DFT results

hydroxylated α-Al2O3(0001), with 15.3 bridging OH per nm², surface O atom (bonded to Al, and to Ta of the adsorbate; 0.4 Å above the adsorbate-free surface's top heavy atom) beside the adsorbed product of the step O-H* + Ta(NMe2)5 → O-Ta(NMe2)4* + HNMe2, coverage 0.73 per nm² by r2SCAN ΔSCF on r2SCAN+rVV10 geometries (remark: its lab check passed, but had no case like this; the product may have lower forms) -> O 1s core-electron binding energy (CEBE) from the adsorbate-free substrate's vacuum level on a scale anchored to one measured line 534.23 eV, O 1s core-level shift with respect to the substrate line -0.01 eV, O 1s BE shift from the substrate line (initial-state part only) 0.75 eV, relaxation contribution to the O 1s chemical shift with respect to the substrate peak -0.76 eV
silanol-terminated SiO₂ (α-cristobalite, (101) face) with 4.9 single ≡Si–OH sites per nm², O atom (in C2H6AlO3; bonded to O and C; accepting an H bond from O) of the adsorbed product of the step O-AlMe2* + O3 → O-AlMe(CH2-OOOH)* (earlier: AlMe3 monomer binds at O-H and loses Me as CH4), areal coverage of 0.61 per square nanometer by HSE06 ΔSCF on r2SCAN+rVV10 geometries (remark: its lab check passed, but had no case like this; the product may have lower forms) -> O 1s core-electron binding energy (CEBE) from the adsorbate-free substrate's vacuum level on a scale anchored to one measured line 539.27 eV, O 1s core-level shift with respect to the substrate line 1.31 eV
hydroxyl-covered monoclinic HfO₂(-111) with OH densities of 2.3 nm⁻² (terminal) and 2.3 nm⁻² (bridging), O atom (in HHfI2O; bonded to H and Hf, and to Hf of the surface) of the adsorbed product of the step O-HfI3* + H2O → O-HfI2(OH)* + HI (earlier: HfI4 binds at O-H and loses I as HI), areal coverage of 0.76 per square nanometer by PBEsol ΔSCF on r2SCAN+rVV10 geometries (remark: its lab check passed, but had no case like this; the product may have lower forms) -> O 1s core-electron binding energy (CEBE) from the adsorbate-free substrate's vacuum level on a scale anchored to one measured line 536.90 eV, O 1s core-level shift with respect to the substrate line 1.55 eV
Mo(110), with half a layer of O in threefold hollows (2×1), surface O atom (bonded to 3 Mo, and to Si of the adsorbate; 0.3 Å above the adsorbate-free surface's top heavy atom) beside reacted SiF4 (split into F3Si (on O) and F (on Mo)), coverage 0.89 per nm² by r2SCAN ΔSCF on r2SCAN+rVV10 geometries (remark: its lab check passed, but had no case like this; other products may be lower) -> E_B(O 1s) (E_F = 0, calibrated to one experimental line) 532.04 eV